DFT results

We ran optB88-vdW//rev-vdW-DF2 on chd adsorbed on Ir(111) precovered with 1.9 (EtCp) per nm² (1.61 nm² cell, chd: 1,3-cyclohexadiene) (remark: the same calculation in rev-vdW-DF2 missed its lab check on clean surfaces; the clean surface's cell may differ in width) and found that its change in adsorption energy relative to the clean surface (positive = weaker binding) is 0.33 eV.

We ran r2SCAN with HSE06 band edges on a Mn_Zr center in Pb₂ZrTiO₆ in R3m (with the pure elements as reservoirs) (remark: not checked against measurements) and found that its defect formation energy at mid-gap is 4.96 eV and its favoured charge state with the Fermi energy at the middle of the band gap is 0.00 e.

We ran HISS + one-dimensional multiphonon theory with HSE06 coupling on Ca on Ga's site next to P on N's site in wurtzite GaN in P63mc (net spin 1 μB at charge +2 and 0 μB at charge +1, in a metastable form at charge +2) (remark: it has rearranged away from the named sites; one charge is never the lowest (negative U); such values missed their lab check badly, and real capture can be far faster) and found that its direct multiphonon hole capture cross-section at 300 K, charge state +1 is 4.9e-18 cm².

We ran HSE on Sb on Ge's site next to Si on Ge's site in diamond-cubic Ge in Fd-3m (at the measured lattice, charge +1, C3v symmetry) and found that its Si–Ge separation averaged over 3 neighbours of the defect's silicon atom (64-site supercell, single-k-point sampling) is 2.400 angstrom.

We ran ωB97M-V//r2SCAN+rVV10 on the reaction O-H* + Ta(NtBu)(NEt2)3 → O-Ta(NtBu)(NEt2)2* + HNEt2 (first ligand exchange) on hydroxylated monoclinic ZrO₂(1̄11) with 4.5×10¹⁴ cm⁻² bridging OH groups (1.33 nm² cell) (remark: not checked against measurements) and found that its energy of adsorption before reaction, with negative values for bound states is -1.73 eV, its reaction energy after desorption of the gaseous product, relative to the separated reactants is -2.34 eV, its overall reaction energy at the best site found, separated reactants to separated products is -2.80 eV, its energy of the adsorbed products relative to the separated reactants, before desorption is -2.82 eV and its desorption energy of the gas-phase product is 0.48 eV.

We ran r²SCAN on Ni₂Al₃ in P3̄m1 (D513 structure, in tension along [10-10], other stresses relaxed) and found that its frequency of the softest non-translational phonon mode in a small supercell under 15% tensile strain (negative values denote imaginary modes) is 2.62 THz.

We ran r²SCAN on an extra Y atom in amorphous Zr2Al2O7 (charge +3, mean over cells) (remark: not checked against measurements; a learned potential made the glass; a lower path may be missing) and found that its migration barrier over 10 Å from the lowest-energy site is 4.41 eV.

We ran r2SCAN+rVV10 on a Cl atom (bonded to Mo, and to 2 Rh of the surface; one of 2 alike) of intact adsorbed MoOCl4 on adsorbate-free Rh(111) (coverage 1.01 per nm²) (remark: at best metastable, as a reacted form is lower) and found that its d(Cl–Mo) is 2.45 angstrom, its interatomic distance of the Cl-Rh bond (adsorbate to substrate) is 2.47 angstrom and its vertical distance above the highest heavy atom of the adsorbate-free surface is 2.1 angstrom.